Computed values

- rhombohedral Zr3NbV8 [R3m]: r2SCAN avg. Bader charge (Zr) 1.03 e, avg. Bader charge (Nb) 0.15 e, avg. Bader charge (V) -0.41 e
- Rb2Cd2PoO6 [C2/m]: HSE06 calculated minimum direct band gap 2.47 eV, calculated band gap including spin-orbit coupling 2.48 eV, calculated smallest same-k valence-to-conduction gap with SOC 2.50 eV
- orthorhombic Na5NbS4Cl2 [Amm2]: r²SCAN+rVV10 shifted to the HSE06 gap optical absorption edge at 1 μm⁻¹ (direct transitions only) 3.23 eV, calculated offset of the absorption onset above the band gap 0.03 eV, optical absorption edge at 10 μm⁻¹ (direct transitions only) 3.64 eV, direct contribution to the absorption coefficient at 589 nm 0.00 per μm, η_max of an ideal 0.5 μm thick solar cell (direct transitions only) 2.6 %
- tetragonal V5Mo4Ni [P4/mmm]: r2SCAN magnetic polarization J 0.13 T, spin polarization of the density of states at the Fermi level 14 %
- orthorhombic Mn3Ir [Cmcm]: r2SCAN worst-axis ρ0λ 29.5 ×10⁻¹⁶ Ω m², spin polarization P of the electric current -45 %
- monoclinic C10H8Br2HgN2S2 [C2/c]: r²SCAN+rVV10 mean atomic volume 14.2 Å³/atom
- monoclinic Na2NiIO6 [C2/m]: r2SCAN closest I–O contact distance 1.87 angstrom, closest Ni–O contact distance 2.00 angstrom, closest Na–O contact distance 2.27 angstrom
- tetragonal ordered Mg0.75Zn0.25Al3 [P4/mmm]: r2SCAN ε2^inter(3 eV) 7.3, ε2^inter(5 eV) 1.3